Simulation summary

* H-terminated Ge(001)-(2×1) except at the reaction site, reaction GeH3* → GeH* + H2(g) (elimination from an adsorbed fragment; the group's H leaves with one of its own H atoms) at the two atoms of one dimer (Ge-GeH3 and Ge-H), surface supercell of 2.56 nm²: transition-state theory on HSE06-D3(BJ)//r2SCAN+rVV10 (remark: not checked against measurements; a higher saddle may lie on the way; the surface rearranged as it relaxed) log10 of the rate constant of crossing the barrier in s⁻¹ (300 °C) -1.7, log10 of the rate constant of crossing the barrier in s⁻¹ (400 °C) 0.5, log10 of the rate constant of crossing the barrier in s⁻¹ (500 °C) 2.1
* reaction ZrCl4* + Si* → ZrCl3* + SiCl* on Si-terminated ZrSi2(021) (axes c < a < b): optB88-vdW//rev-vdW-DF2 (remark: this method puts whole depositions too far uphill) reaction energy (each species adsorbed separately) -0.19 eV